Computed values

We ran r2SCAN and HSE06 on Gd2RuO6 (C2/c) and found that its low-frequency dielectric constant is 18.4.
We ran r²SCAN on LaAl3(BO3)4 (R32) and found that its low-frequency dielectric constant is 13.1.
We ran r²SCAN on MgGe(PO4)2 (C2/m) and found that its low-frequency dielectric constant is 8.5.
We ran r²SCAN on La6TeO12 (R-3) and found that its low-frequency dielectric constant is 17.3.
When SmSF (P4/nmm) is calculated with r²SCAN, the low-frequency dielectric constant is 15.0.
When Mg14ZnFeO16 (Pmmm) is calculated with r2SCAN+U and HSE06, the low-frequency dielectric constant is 10.7.
We ran r2SCAN and r2SCAN+rVV10 on In4Se3S (P63mc) and found that its low-frequency dielectric constant is 9.4.
When Gd2HfO5 (C2/c) is calculated with r2SCAN and HSE06, the low-frequency dielectric constant is 20.4.